{"compound": "TiSiO4", "space_group": "No. 3", "system": "+3% biaxial strain in the (100) plane, other dimensions held", "method": "B3LYP", "theoretical E_g [eV]": 5.77}